DFT results

The (001) surface of diamond cubic Si in Fd-3m (H-terminated 10.9 Å slab) was studied in MACE-MPA-0 (machine-learned potential), where its E<sub>surf</sub> with the bulk solid and H<sub>2</sub> molecules as reference states equals 0.526 J m⁻². Within SevenNet-l3i5 (machine-learned potential), the (111) surface of diamond-cubic Ge in Fd-3m (H-terminated 13.1 Å slab) is found to have an E<sub>surf</sub> with the bulk solid and H<sub>2</sub> molecules as reference states of 0.347 J m⁻². The (10-10) surface of ordered Si<sub>0.5</sub>Ge<sub>0.5</sub> in R-3m (H-terminated 3.4 Å slab) was studied in MACE-MPA-0 (machine-learned potential), where its E<sub>surf</sub> with the bulk solid and H<sub>2</sub> molecules as reference states equals 0.234 J m⁻². Within r2SCAN meta-GGA, the (11-20) surface of ordered Sn<sub>0.25</sub>Si<sub>0.75</sub> in R3m (H-terminated 10.2 Å slab) is found to have an E<sub>surf</sub> with the bulk solid and H<sub>2</sub> molecules as reference states of 0.094 J m⁻². The (100) surface of Ge<sub>5</sub>Si in I-4m2 (H-terminated 4.0 Å slab) was studied in SevenNet-l3i5 (machine-learned potential), where its E<sub>surf</sub> with the bulk solid and H<sub>2</sub> molecules as reference states equals 0.346 J m⁻². The (11-20) surface of ordered Sn<sub>0.5</sub>Ge<sub>0.5</sub> in R-3m (H-terminated 6.6 Å slab) was studied in PET-OMAD-S (machine-learned potential), where its E<sub>surf</sub> with the bulk solid and H<sub>2</sub> molecules as reference states equals 0.297 J m⁻². The (10-10) surface of wurtzite SiC (H-terminated 13.3 Å slab) was studied in DFT (PBEsol), where its E<sub>surf</sub> with the bulk solid and H<sub>2</sub> molecules as reference states equals 0.017 J m⁻². Within PET-OMat-S+D3(BJ) (machine-learned potential), the (11-20) surface of Sn2GeSi in R3m (8.6 Å film, hydrogen-capped) is found to have an E<sub>surf</sub> with the bulk solid and H<sub>2</sub> molecules as reference states of 0.423 J m⁻². The (110) surface of ordered Si<sub>0.5</sub>Sn<sub>0.5</sub> in F-43m (H-terminated 10.7 Å slab) was studied in DFT (PBE), where its E<sub>surf</sub> with the bulk solid and H<sub>2</sub> molecules as reference states equals 0.286 J m⁻². Within PET-MAD-S 1.6 (machine-learned potential), the (10-10) surface of lonsdaleite (C) (H-terminated 10.8 Å slab) is found to have an E<sub>surf</sub> with the bulk solid and H<sub>2</sub> molecules as reference states of -0.646 J m⁻². Within DFT (PBEsol), the (100) surface of Ge<sub>2</sub>Si in Imma (H-terminated 7.9 Å slab) is found to have an E<sub>surf</sub> with the bulk solid and H<sub>2</sub> molecules as reference states of 0.298 J m⁻². The (001) surface of Ge2Si3 in C2/m (5.3 Å film, hydrogen-capped) was studied in DFT-LDA (remark: doubtful: it includes the strain energy of another functional's geometry), where its E<sub>surf</sub> with the bulk solid and H<sub>2</sub> molecules as reference states equals 0.239 J m⁻². Within r2SCAN meta-GGA, the (010) surface of ordered Ge<sub>0.25</sub>Si<sub>0.75</sub> in Pmc2<sub>1</sub> (H-terminated 20.1 Å slab) is found to have an E<sub>surf</sub> with the bulk solid and H<sub>2</sub> molecules as reference states of 0.226 J m⁻². The (100) surface of Ge4Si in C2/m (11.4 Å film, hydrogen-capped) was studied in SevenNet-0 (machine-learned potential), where its E<sub>surf</sub> with the bulk solid and H<sub>2</sub> molecules as reference states equals 0.251 J m⁻². The (100) surface of SnSi<sub>2</sub>Ge<sub>3</sub> in I-4m2 (H-terminated 6.1 Å slab) was studied in DFT (PBEsol), where its E<sub>surf</sub> with the bulk solid and H<sub>2</sub> molecules as reference states equals 0.290 J m⁻².